With r²SCAN, we obtain for LaPt2Au3 [P6/mmm, hexagonal] (without spin polarization) a formation energy of -0.6 eV per atom.

With GGA-PBE, we obtain for Li3Ga3Se4S2 [C2, monoclinic] a formation energy of -0.9 eV per atom.

Calculations on SrNiPt2Si2 [Cmmm, orthorhombic] with r²SCAN yield a formation energy of -0.8 eV per atom.

With r²SCAN, we obtain for Ba4Fe3CrO8 [P-4, tetragonal] a formation energy of -2.1 eV per atom.

Calculations on erbium iodide (ErI3) [R-3, rhombohedral] with rev-vdW-DF2 yield a formation energy of -1.4 eV per atom. In experiments on it, the formation enthalpy is -587 kJ/mol (298 K).

Calculations on BaMg2In2N4 [P-3m1, trigonal] with r²SCAN yield a formation energy of -0.5 eV per atom.

Calculations on RbCdHfF7 [Cmcm, orthorhombic] with r2SCAN+rVV10 yield a formation energy of -3.5 eV per atom.

Calculations on AgFeCl5 [P2_1/m, monoclinic] with r2SCAN+rVV10 yield a formation energy of -0.9 eV per atom.

With r²SCAN, we obtain for KZnN [Cmcm, orthorhombic] a formation energy of -0.1 eV per atom.

With GGA-PBE, we obtain for Ta2SiO7 [F222, orthorhombic] a formation energy of -2.8 eV per atom.

Calculations on YbSn [P4/mmm] with r²SCAN yield a formation energy of -0.7 eV per atom.

With r2SCAN+U, we obtain for NiCr2TcO6 [R3] a formation energy of -1.9 eV per atom.

Calculations on WMo2Si6 [C222, orthorhombic] with r²SCAN yield a formation energy of -0.4 eV per atom.

With r²SCAN, we obtain for CrZnSbTe [R3m, rhombohedral] a formation energy of -0.1 eV per atom.

With GGA-PBE, we obtain for Ni4P [Cmcm, orthorhombic] a formation energy of -0.3 eV per atom.

Calculations on LiVFeGe [F-43m, cubic] with GGA-PBE yield a formation energy of -0.3 eV per atom.

Calculations on URu2Pt [P4/mmm, tetragonal] with r²SCAN yield a formation energy of -0.6 eV per atom.

Calculations on Ba4Ac2GeTe5 [P-3m1] with r2SCAN+rVV10 yield a formation energy of -1.9 eV per atom.

With GGA-PBE, we obtain for ThCr2Si2-type LaNi2As2 a formation energy of -0.8 eV per atom.

Calculations on Fe3SbAs2O12 [P2_1/c, monoclinic] with r2SCAN+U yield a formation energy of -1.6 eV per atom.

With r²SCAN, we obtain for Sr2TiReO6 [I4/m, tetragonal] a formation energy of -2.9 eV per atom.

Calculations on NaCaFeH6 [F-43m, cubic] with r²SCAN yield a formation energy of -0.3 eV per atom.

Calculations on Ba2AgO3 [Immm, orthorhombic] with r²SCAN yield a formation energy of -2.0 eV per atom.

With r²SCAN, we obtain for Y3Pt5Al6 [Immm, orthorhombic] a formation energy of -1.1 eV per atom.

Calculations on orthorhombic K2Mn2(SO4)3 with r2SCAN+U yield a formation energy of -2.0 eV per atom.

Calculations on Al2(BO3)F3 [R32] with r²SCAN yield a formation energy of -3.3 eV per atom.

Calculations on Tl2SrGeS4 [Cc, monoclinic] (without spin polarization) with r2SCAN+rVV10 yield a formation energy of -0.9 eV per atom.

With r²SCAN, we obtain for NaRuAs [P2_1/c, monoclinic] a formation energy of -0.2 eV per atom.

Calculations on NaLiY2Te4 [Imma, orthorhombic] with r²SCAN yield a formation energy of -1.6 eV per atom.

Calculations on SrHfF6 [Fm-3m] with r²SCAN yield a formation energy of -4.1 eV per atom.

Calculations on KMgInSb2 [I-4m2, tetragonal] with HSEsol yield a formation energy of -0.5 eV per atom.

Calculations on K3Rh6Ge2Sb4 [I4/mmm, tetragonal] with r2SCAN+rVV10 yield a formation energy of -0.5 eV per atom.